Computed values

crystal	symmetry	case	functional	result
CuF	I4/mmm	-	WC	density of states within about 0.2 eV of the Fermi level 0.643 states/eV per atom; mean Fermi velocity 1.830 10⁵ m/s; largest spin moment on one atom 0.000 μB
WMo$_4$As$_4$P	Cm	+0.8% equibiaxial strain in (001)	SCAN	density of states within about 0.2 eV of the Fermi level 0.387 states/eV per atom
CeZnCuO$_4$	I4mm	same cell size and shape as CeCdCuO$_4$	DFT (r2SCAN)	density of states within about 0.2 eV of the Fermi level 0.149 states/eV per atom
SnSe	P4$_2$/mmc	-	r²SCAN+rVV10	density of states within about 0.2 eV of the Fermi level 0.530 states/eV per atom; mean Fermi velocity 5.669 10⁵ m/s